Computed values

Task: estimate the GGA-PBEsol result for titanium incorporated on the cobalt sublattice (Ti<sub>Co</sub>) in D019 WCo<sub>3</sub> (P6<sub>3</sub>/mmc) (1 out of 18).
Answer: average DOS within approximately ±0.4 eV of the Fermi level 0.937 states/eV per atom, total magnetic moment per cell 0.001 Bohr magnetons and highest spin moment of any atom 0.000 Bohr magnetons

Q: What does HSE03 give for a neutral palladium monovacancy (V<sub>Pd</sub>) (site 1 of 3) in CaPd<sub>6</sub>Cu<sub>6</sub> (C2/m) (supercell of 26 atoms)?
A: The average DOS within approximately ±0.4 eV of the Fermi level is 0.231 states/eV per atom.

Task: estimate the DFT-LDA result for ZrNi<sub>2</sub>Si<sub>2</sub> (I4/mmm).
Answer: average DOS within approximately ±0.4 eV of the Fermi level 0.605 states/eV per atom

Task: estimate the r²SCAN+rVV10 result for a neutral Cu vacancy (next to 3 Al and 6 Y) in YCuAl (P-62m) (27-atom cell).
Answer: average DOS within approximately ±0.4 eV of the Fermi level 0.546 states/eV per atom